At the r²SCAN level, trigonal YZn4Ge2 in #164 shows a magnetic moment per atom of 0.00 μB/atom.

At the r²SCAN level, KBaNbMoO6 in I4122 shows a magnetic moment per atom of 0.00 μB/atom.